| Formula | Space group | Functional | Result | observed |
|---|---|---|---|---|
| GaGe2Sb | I-42d | Boltzmann equation in r2SCAN+rVV10 | fraction of the phonon thermal conductivity carried by interband tunneling at 300 K (r2SCAN BTE) 1.00 %; mean fractional phonon linewidth ⟨Γ/ω⟩ at T = 300 K from vdW-corrected r²SCAN 0.6 % | - |
| gamma-indium(III) selenide | - | Boltzmann equation in r2SCAN | fraction of the phonon thermal conductivity carried by interband tunneling at 300 K (r2SCAN BTE) 12.00 %; ratio of the largest to the smallest principal lattice thermal conductivity at 300 K calculated with r2SCAN 1.01; lattice thermal conductivity along the least conductive direction at 300 K (r2SCAN) 1.27 W/(m K); r2SCAN average phonon linewidth-to-frequency ratio at 300 K 3.1 %; isotropic average of the lattice thermal conductivity tensor at 300 K (Boltzmann transport, r2SCAN meta-GGA) 1.28 W/(m K) | In2Se3 (α): thermal conductivity 1.05 W/(m K) (300 K) |
| pseudocubic Si3P4 | P-43m, #215 | Boltzmann equation in r2SCAN | fraction of the phonon thermal conductivity carried by interband tunneling at 300 K (r2SCAN BTE) 0.47 %; r2SCAN Boltzmann-transport lattice thermal conductivity anisotropy (highest/lowest direction) at 300 K 1.00; lattice contribution to the thermal conductivity along the least conducting axis at 300 K, calculated by solving the BTE with the r²SCAN functional 38.95 W/(m K); average phonon linewidth-to-frequency ratio at 300 K from the Boltzmann transport equation with r2SCAN 0.35 %; Tr(κL)/3 (r2SCAN, T = 300 K) 39.0 W/(m K) | - |
| ordered CaTe0.25S0.75 | Pm-3m, #221 | Boltzmann equation in r2SCAN | fraction of the phonon thermal conductivity carried by interband tunneling at 300 K (r2SCAN BTE) 3.99 %; r2SCAN Boltzmann-transport lattice thermal conductivity anisotropy (highest/lowest direction) at 300 K 1.00; lattice contribution to the thermal conductivity along the least conducting axis at 300 K, calculated by solving the BTE with the r²SCAN functional 5.61 W/(m K); average phonon linewidth-to-frequency ratio at 300 K from the Boltzmann transport equation with r2SCAN 2.44 %; isotropic average of the lattice thermal conductivity tensor at 300 K (Boltzmann transport, r2SCAN meta-GGA) 5.61 W/(m K); r²SCAN κl,avg at T = 300 K and grain size d = 20 nm 2.37 W/(m K) | - |
| La3NS3 | Pnma, #62 | Boltzmann equation in r2SCAN | fraction of the phonon thermal conductivity carried by interband tunneling at 300 K (r2SCAN BTE) 8.49 %; r2SCAN Boltzmann-transport lattice thermal conductivity anisotropy (highest/lowest direction) at 300 K 2.77; lattice thermal conductivity along the least conductive direction at 300 K (r2SCAN) 1.30 W/(m K); average phonon linewidth-to-frequency ratio at 300 K from the Boltzmann transport equation with r2SCAN 1.93 %; isotropic average of the lattice thermal conductivity tensor at 300 K (Boltzmann transport, r2SCAN meta-GGA) 2.10 W/(m K) | - |
| ordered AuTe0.5S0.5 | Cm, #8 | Boltzmann equation in r2SCAN+rVV10 | fraction of the phonon thermal conductivity carried by interband tunneling at 300 K (r2SCAN BTE) 0.41 %; average phonon linewidth-to-frequency ratio at 300 K from the Boltzmann transport equation with r2SCAN 0.87 % | - |
| K2GeSe3 | P-1, #2 | Boltzmann equation in r2SCAN+rVV10 | fraction of the phonon thermal conductivity carried by interband tunneling at 300 K (r2SCAN BTE) 21.45 %; r2SCAN Boltzmann-transport lattice thermal conductivity anisotropy (highest/lowest direction) at 300 K 1.66; lattice contribution to the thermal conductivity along the least conducting axis at 300 K, calculated by solving the BTE with the r²SCAN functional 0.50 W/(m K); average phonon linewidth-to-frequency ratio at 300 K from the Boltzmann transport equation with r2SCAN 5.22 %; isotropic average of the lattice thermal conductivity tensor at 300 K (Boltzmann transport, r2SCAN meta-GGA) 0.66 W/(m K) | - |
| ordered LiIn0.5Al0.5Te2 | I-4, #82 | Boltzmann equation in r2SCAN+rVV10 | fraction of the phonon thermal conductivity carried by interband tunneling at 300 K (r2SCAN BTE) 1.22 %; r2SCAN Boltzmann-transport lattice thermal conductivity anisotropy (highest/lowest direction) at 300 K 1.34; lattice contribution to the thermal conductivity along the least conducting axis at 300 K, calculated by solving the BTE with the r²SCAN functional 3.98 W/(m K); average phonon linewidth-to-frequency ratio at 300 K from the Boltzmann transport equation with r2SCAN 1.18 %; isotropic average of the lattice thermal conductivity tensor at 300 K (Boltzmann transport, r2SCAN meta-GGA) 4.43 W/(m K) | - |
| SnSbTe3 | P2_1/m, #11 | Boltzmann equation in r2SCAN+rVV10 | fraction of the phonon thermal conductivity carried by interband tunneling at 300 K (r2SCAN BTE) 6.78 %; average phonon linewidth-to-frequency ratio at 300 K from the Boltzmann transport equation with r2SCAN 2.04 % | - |
| wurtzite lanthanum nitride | - | Boltzmann equation in r2SCAN+rVV10 | fraction of the phonon thermal conductivity carried by interband tunneling at 300 K (r2SCAN BTE) 0.35 %; r2SCAN Boltzmann-transport lattice thermal conductivity anisotropy (highest/lowest direction) at 300 K 1.46; lattice contribution to the thermal conductivity along the least conducting axis at 300 K, calculated by solving the BTE with the r²SCAN functional 22.82 W/(m K); average phonon linewidth-to-frequency ratio at 300 K from the Boltzmann transport equation with r2SCAN 1.56 %; isotropic average of the lattice thermal conductivity tensor at 300 K (Boltzmann transport, r2SCAN meta-GGA) 26.29 W/(m K) | - |
| SnZrSe4 | Imm2, #44 | Boltzmann equation in r2SCAN+rVV10 | fraction of the phonon thermal conductivity carried by interband tunneling at 300 K (r2SCAN BTE) 3.00 %; lattice thermal conductivity along the least conductive direction at 300 K (dispersion-corrected r2SCAN) 0.86 W/(m K); mean fractional phonon linewidth ⟨Γ/ω⟩ at T = 300 K from vdW-corrected r²SCAN 3.2 % | - |
| c-silicon | - | Boltzmann equation in r2SCAN | fraction of the phonon thermal conductivity carried by interband tunneling at 300 K (r2SCAN BTE) 1.00 %; r2SCAN Boltzmann-transport lattice thermal conductivity anisotropy (highest/lowest direction) at 300 K 1.00; lattice contribution to the thermal conductivity along the least conducting axis at 300 K, calculated by solving the BTE with the r²SCAN functional 159.71 W/(m K); average phonon linewidth-to-frequency ratio at 300 K from the Boltzmann transport equation with r2SCAN 0.30 %; Tr(κL)/3 (r2SCAN, T = 300 K) 159.7 W/(m K) | thermal conductivity 1.5 W/(cm K), or 150 W/(m K) (diamond) |